Calculated properties

Ba6PtAu in P-31c was studied in r²SCAN, where its elastic shear modulus equals 8 GPa and its Young's modulus E equals 19 GPa.
Within r2SCAN+rVV10, half-Heusler YNiBi is found to have an elastic shear modulus of 57 GPa and a Young's modulus E of 141 GPa.
FeIr8 in I4/mmm, No. 139 was studied in r²SCAN, where its elastic shear modulus equals 205 GPa and its Young's modulus E equals 512 GPa.
Ti5VC3 in C2/m, No. 12 was studied in r²SCAN, where its elastic shear modulus equals 92 GPa and its Young's modulus E equals 230 GPa.
Ce3GeO8 in I-42m was studied in r²SCAN, where its elastic shear modulus equals 52 GPa and its Young's modulus E equals 141 GPa.
Sc2Ni in Fd-3m, No. 227 was studied in r2SCAN+rVV10, where its elastic shear modulus equals 32 GPa and its Young's modulus E equals 86 GPa.
Within r2SCAN+rVV10, PbTe3 in P4/mmm, No. 123 is found to have an elastic shear modulus of 14 GPa and a Young's modulus E of 39 GPa.
KGa3 in I-4m2, No. 119 was studied in r²SCAN, where its elastic shear modulus equals 25 GPa and its Young's modulus E equals 62 GPa.
Within r²SCAN, Li2AgAl2 in R-3m, No. 166 is found to have an elastic shear modulus of 50 GPa and a Young's modulus E of 119 GPa.
Within r²SCAN, BaAuSn3 in I4mm is found to have an elastic shear modulus of 22 GPa and a Young's modulus E of 59 GPa.
ScZr2Bi in P4_2/mmc, No. 131 was studied in r²SCAN, where its elastic shear modulus equals 25 GPa and its Young's modulus E equals 69 GPa.
Within r2SCAN+U, Ca2TaMoO6 in P21/m is found to have an elastic shear modulus of 87 GPa and a Young's modulus E of 223 GPa.
Sr2Cu2ZrSe5 in C2/m, No. 12 was studied in r2SCAN+rVV10, where its elastic shear modulus equals 30 GPa and its Young's modulus E equals 76 GPa.
In2Se2S in I4_1md, No. 109 was studied in r2SCAN+rVV10, where its elastic shear modulus equals 8 GPa and its Young's modulus E equals 20 GPa.
ordered ZrSe0.5S2.5 in Pm, No. 6 was studied in r2SCAN+rVV10, where its elastic shear modulus equals 22 GPa and its Young's modulus E equals 57 GPa.
Fe4CoGe in P4/mmm, No. 123 was studied in r²SCAN, where its elastic shear modulus equals 77 GPa and its Young's modulus E equals 200 GPa.
Ba3SeO6 in R-3, No. 148 was studied in r²SCAN, where its elastic shear modulus equals 25 GPa and its Young's modulus E equals 71 GPa.
Within r²SCAN, Hf3SnO8 in P1 is found to have an elastic shear modulus of 91 GPa and a Young's modulus E of 239 GPa.
Ba4CeMn3O12 in R-3m was studied in r2SCAN+U, where its elastic shear modulus equals 44 GPa and its Young's modulus E equals 117 GPa.
DyFe4Be in P6/mmm, No. 191 was studied in r²SCAN, where its elastic shear modulus equals 71 GPa and its Young's modulus E equals 178 GPa.
Sc2SeS2 in Fddd, No. 70 was studied in r2SCAN+rVV10, where its elastic shear modulus equals 41 GPa and its Young's modulus E equals 100 GPa.
Within r²SCAN, Sc3Ir4Al in Pmmm, No. 47 is found to have an elastic shear modulus of 96 GPa and a Young's modulus E of 247 GPa.
Within r²SCAN, SrMgF4 in Cmc2_1, No. 36 is found to have an elastic shear modulus of 36 GPa and a Young's modulus E of 92 GPa.
Within r²SCAN, Ca2NdTaO6 in P2_1, No. 4 is found to have an elastic shear modulus of 68 GPa and a Young's modulus E of 176 GPa.
Within r²SCAN, chalcopyrite CdSnP2 in I-42d, No. 122 is found to have an elastic shear modulus of 31 GPa and a Young's modulus E of 81 GPa.
Sc3Ni2 in P4/mbm, No. 127 was studied in r2SCAN+rVV10, where its elastic shear modulus equals 16 GPa and its Young's modulus E equals 47 GPa.
Within r²SCAN, scheelite ZrGeO4 is found to have an elastic shear modulus of 98 GPa and a Young's modulus E of 257 GPa.
Within r²SCAN, Mo9NiSi6 in I-42m, No. 121 is found to have an elastic shear modulus of 116 GPa and a Young's modulus E of 302 GPa.
Within r²SCAN, Ho3P2S in Immm is found to have an elastic shear modulus of 69 GPa and a Young's modulus E of 168 GPa.
NaCd3 in Fm-3m, No. 225 was studied in r2SCAN+rVV10, where its elastic shear modulus equals 15 GPa and its Young's modulus E equals 39 GPa.
Within r2SCAN+D4, TiOBr in Pmmn is found to have an elastic shear modulus of 24 GPa and a Young's modulus E of 59 GPa.
Sr14Sn3As12 in R3, No. 146 was studied in r²SCAN, where its elastic shear modulus equals 25 GPa and its Young's modulus E equals 62 GPa.